Calculated properties

When the gas-phase dissociative electron attachment e⁻ + Ti(NMe2)3(SMe) → Ti(NMe2)2(SMe) + NMe2⁻ is calculated with PBE0-D3(BJ)//ωB97X-D3(BJ) (remark: not checked against measurements), the reaction threshold energy from thermochemistry at 0 K is 2.88 eV. When the gas-phase dissociative ionization e⁻ + GeH3(OtBu) → GeH3⁺ + OtBu + 2 e⁻ is calculated with CCSD(T)//ωB97X-D3(BJ) (remark: not checked against measurements), the reaction threshold energy from thermochemistry at 0 K is 11.81 eV. When the gas-phase dissociative ionization e⁻ + B(CH2Ph)Cl2 → B(CH2Ph)Cl + Cl⁺ + 2 e⁻ is calculated with CCSD(T)//ωB97X-D3(BJ) (remark: not checked against measurements), the reaction threshold energy from thermochemistry at 0 K is 18.09 eV. We ran B2GP-PLYP-D3(BJ)//ωB97X-D3(BJ) on the gas-phase dissociative ionization e⁻ + Sc(allyl)3 → Sc(allyl)2 + allyl⁺ + 2 e⁻ (remark: not checked against measurements) and found that its reaction threshold energy from thermochemistry at 0 K is 11.14 eV. We ran B2GP-PLYP-D3(BJ)//ωB97X-D3(BJ) on the gas-phase dissociative ionization e⁻ + AsMe2(tBu) → AsMe2⁺ + tBu + 2 e⁻ (remark: not checked against measurements) and found that its reaction threshold energy from thermochemistry at 0 K is 10.26 eV. When the gas-phase ion-pair formation e⁻ + TiCl(NMe2)2 → TiCl(NMe2)⁻ + NMe2⁺ (rearranged) + e⁻ is calculated with B2GP-PLYP-D3(BJ)//ωB97X-D3(BJ) (remark: not checked against measurements; a ground state's spin is unsure; spin-contaminated), the reaction threshold energy from thermochemistry at 0 K is 8.82 eV. When the gas-phase dissociative ionization e⁻ + VH(vinyl)3 → V(vinyl)3 + H⁺ + 2 e⁻ is calculated with PBE0-D3(BJ)//ωB97X-D3(BJ) (remark: not checked against measurements), the reaction threshold energy from thermochemistry at 0 K is 15.49 eV. We ran PBE0-D3(BJ)//ωB97X-D3(BJ) on the gas-phase dipolar dissociation e⁻ + YCl3(thf) → YCl3⁻ + THF⁺ + e⁻ (thf: tetrahydrofuran) (remark: not checked against measurements) and found that its reaction threshold energy from thermochemistry at 0 K is 9.06 eV. When the gas-phase ion-pair formation e⁻ + Cu(OH)(iPr-amd) → Cu(iPr-amd)⁺ + OH⁻ + e⁻ (iPr-amd: N,N'-diisopropylacetamidinato) is calculated with ωB97M-V//ωB97X-D3(BJ) (remark: not checked against measurements), the reaction threshold energy from thermochemistry at 0 K is 8.15 eV. We ran B2GP-PLYP-D3(BJ)//ωB97X-D3(BJ) on the gas-phase ion-pair formation e⁻ + La(NMe2)2(OH) → La(NMe2)(OH)⁺ + NMe2⁻ + e⁻ (remark: not checked against measurements) and found that its reaction threshold energy from thermochemistry at 0 K is 7.64 eV. When the gas-phase dissociative ionization e⁻ + Ge(OMe)4 → Ge(OMe)3⁺ + OCH3 + 2 e⁻ is calculated with CCSD(T)//ωB97X-D3(BJ) (remark: not checked against measurements), the reaction threshold energy from thermochemistry at 0 K is 11.03 eV. When the gas-phase dissociative electron attachment e⁻ + MnCp(C2Me2)(CO) → MnCp(C2Me2)⁻ + CO (C2Me2: 2-butyne) is calculated with ωB97M-V//ωB97X-D3(BJ) (remark: not checked against measurements; far from the other functionals; a ground state's spin is unsure), the reaction threshold energy from thermochemistry at 0 K is 0.18 eV. We ran r²SCAN-D4//ωB97X-D3(BJ) on the gas-phase dissociative ionization e⁻ + ScEt2(NH2) → ScEt(NH2)⁺ (rearranged) + C2H5 + 2 e⁻ (remark: not checked against measurements) and found that its reaction threshold energy from thermochemistry at 0 K is 8.09 eV. When the gas-phase dissociative ionization e⁻ + NbCl4(SMe) → NbCl3(SMe) + Cl⁺ + 2 e⁻ is calculated with CCSD(T)//ωB97X-D3(BJ) (remark: not checked against measurements; some of this molecule's thresholds have a large triples correction), the reaction threshold energy from thermochemistry at 0 K is 15.85 eV. We ran ωB97M-V//ωB97X-D3(BJ) on the gas-phase dissociative ionization e⁻ + Ta(NtBu)(NMe2)3 → Ta(NtBu)(NMe2)2 + NMe2⁺ (rearranged) + 2 e⁻ (remark: not checked against measurements) and found that its reaction threshold energy from thermochemistry at 0 K is 9.75 eV. We ran B2GP-PLYP-D3(BJ)//ωB97X-D3(BJ) on the Cl⁻ + BCl(NiPr2)⁺ ion-pair channel of gas-phase BCl2(NiPr2) under electron impact (remark: not checked against measurements) and found that its reaction threshold energy from thermochemistry at 0 K is 7.33 eV. When the gas-phase ion-pair formation e⁻ + TiCl3(NMe2) → TiCl3⁻ + NMe2⁺ (rearranged) + e⁻ is calculated with B2GP-PLYP-D3(BJ)//ωB97X-D3(BJ) (remark: not checked against measurements), the reaction threshold energy from thermochemistry at 0 K is 7.12 eV. We ran PBE0-D3(BJ)//ωB97X-D3(BJ) on the gas-phase ion-pair formation e⁻ + CrCp(NH2) → CrCp⁺ + NH2⁻ + e⁻ (remark: not checked against measurements) and found that its reaction threshold energy from thermochemistry at 0 K is 9.38 eV. We ran B2GP-PLYP-D3(BJ)//ωB97X-D3(BJ) on dissociative ionization of gaseous Fe(CO)3(PF3) by electron impact to give Fe(CO)3 + PF3⁺ + 2 e⁻ (remark: not checked against measurements; a ground state's spin is unsure; spin-contaminated) and found that its reaction threshold energy from thermochemistry at 0 K is 13.10 eV. When the gas-phase dissociative electron attachment e⁻ + Ag(dmae) → Ag⁻ + dmae (dmae: 2-dimethylaminoethoxo) is calculated with CCSD(T)//ωB97X-D3(BJ) (remark: not checked against measurements), the reaction threshold energy from thermochemistry at 0 K is 1.07 eV. We ran PBE0-D3(BJ)//ωB97X-D3(BJ) on the gas-phase dissociative ionization e⁻ + LaH(OEt)2 → LaH(OEt)⁺ + OEt + 2 e⁻ (remark: not checked against measurements; a structure keeps a stray imaginary mode) and found that its reaction threshold energy from thermochemistry at 0 K is 9.65 eV. We ran CCSD(T)//ωB97X-D3(BJ) on the gas-phase dissociative ionization e⁻ + SiMe2(SMe) → SiMe2 + SMe⁺ (rearranged) + 2 e⁻ (remark: not checked against measurements) and found that its reaction threshold energy from thermochemistry at 0 K is 10.54 eV. When the capture of a free electron by vapor-phase PCl2(NiPr2) with dissociation to PCl2⁻ + NiPr2 is calculated with B2GP-PLYP-D3(BJ)//ωB97X-D3(BJ) (remark: not checked against measurements), the reaction threshold energy from thermochemistry at 0 K is 1.57 eV. When the gas-phase dissociative ionization e⁻ + YCp2Br → YCpBr⁺ + Cp + 2 e⁻ is calculated with ωB97M-V//ωB97X-D3(BJ) (remark: not checked against measurements), the reaction threshold energy from thermochemistry at 0 K is 10.17 eV.